{"compound": "β-Si3N4", "space_group": "No. 176", "system": "pair made of a nitrogen vacancy and substitutional titanium on the silicon site (V_N–Ti_Si), charge +1, on the N site with 3 Si at 1.73 Å, atom: N with 2 Si at 1.72 to 1.73 Å and 1 Ti at 1.87 Å, 1.9 Å from the defect", "method": "HSE06 ΔSCF on r2SCAN geometries", "remark": "such values missed their lab check", "ΔEB(N 1s) relative to the same site in the perfect lattice [eV]": 0.00, "N 1s BE shift referenced to the mean over N sites in the pristine host [eV]": 0.11}
{"compound": "α-cristobalite SiO2(101) slab terminated by 2.4 Me3SiO and 2.4 OH groups per nm² of surface", "system": "N atom (in C4H12N2Sn, which has no bond to the surface; bonded to 2 C and Sn; one of 2 alike) of reacted Sn(NMe2)4 (split into C4H12N2Sn (with no bond to the surface), C2H6N (on Si) and C3H9N (with CH3 from the slab, with no bond to the surface)), adsorbed at an areal density of 0.61/nm²", "method": "r2SCAN ΔSCF on r2SCAN+rVV10 geometries", "remark": "not checked against measurements; one of several forms of this termination; other products may be lower", "ΔBE(N 1s) relative to N bound to 2 C and Sn in TDMASn vapor [eV]": -1.50, "ΔBE_initial(N 1s) vs. N bonded to 2 C and Sn in Sn(NMe2)4(g) [eV]": -0.84, "final-state (screening) part of the N 1s shift (relative to N bonded to 2 C and Sn in gaseous Sn(NMe2)4) [eV]": -0.66}